Q: What does DFT (r2SCAN) give for SrMgRh intermetallic (P4/nmm, #129)?
A: The ρλ figure of merit along the worst transport axis is 25.0 ×10⁻¹⁶ Ω m².

Task: estimate the DFT (r2SCAN) result for Mn3Co intermetallic (Cmcm, #63).
Answer: ρλ figure of merit along the worst transport axis 33.1 ×10⁻¹⁶ Ω m² and transport spin polarization 47 %

Q: What does DFT (r2SCAN) give for La4CoRu intermetallic (P2_1/c, #14)?
A: The ρλ figure of merit along the worst transport axis is 57.2 ×10⁻¹⁶ Ω m².

Task: estimate the DFT (r2SCAN) result for TaPt6Ag (P4/mmm).
Answer: ρλ figure of merit along the worst transport axis 13.4 ×10⁻¹⁶ Ω m²

Task: estimate the DFT (r2SCAN) result for Ba3Pd2Ge4 (C2/m).
Answer: ρλ figure of merit along the worst transport axis 215 ×10⁻¹⁶ Ω m²

Q: What does DFT (r2SCAN) give for SrCaPd2Al4 intermetallic (Amm2, #38)?
A: The ρλ figure of merit along the worst transport axis is 20.4 ×10⁻¹⁶ Ω m².

Task: estimate the DFT (r2SCAN) result for Pt2CuAl intermetallic (P4/mmm, #123).
Answer: ρλ figure of merit along the worst transport axis 24.5 ×10⁻¹⁶ Ω m²

Q: What does DFT (r2SCAN) give for MoIr5 intermetallic (Cmmm, #65)?
A: The ρλ figure of merit along the worst transport axis is 11.8 ×10⁻¹⁶ Ω m².

Task: estimate the DFT (r2SCAN) result for LaYNiIr (Amm2).
Answer: ρλ figure of merit along the worst transport axis 17.9 ×10⁻¹⁶ Ω m²

Task: estimate the DFT (r2SCAN) result for ScTi3Pd12 intermetallic (P4/mmm, #123).
Answer: ρλ figure of merit along the worst transport axis 50.2 ×10⁻¹⁶ Ω m²

Q: What does DFT (r2SCAN) give for Fe3RhIr (Cmcm)?
A: The ρλ figure of merit along the worst transport axis is 11.8 ×10⁻¹⁶ Ω m² and the transport spin polarization is 57 %.

Task: estimate the DFT (r2SCAN) result for Ba2Ag6AuZn (C2/m).
Answer: ρλ figure of merit along the worst transport axis 43.2 ×10⁻¹⁶ Ω m²

Q: What does r2SCAN+rVV10 give for BaGaBi3 (Pmn21)?
A: The ρλ figure of merit along the worst transport axis is 35.0 ×10⁻¹⁶ Ω m².

Task: estimate the DFT (r2SCAN) result for titanium palladium phosphide (TiPd5P) (P4/mmm, #123).
Answer: ρλ figure of merit along the worst transport axis 33.6 ×10⁻¹⁶ Ω m²

Task: estimate the DFT (r2SCAN) result for Dy2CoGe2 (C2/m).
Answer: ρλ figure of merit along the worst transport axis 79.4 ×10⁻¹⁶ Ω m²

Task: estimate the DFT (r2SCAN) result for Mg3Ag2Ga3 intermetallic (Cmcm, #63).
Answer: ρλ figure of merit along the worst transport axis 16.1 ×10⁻¹⁶ Ω m²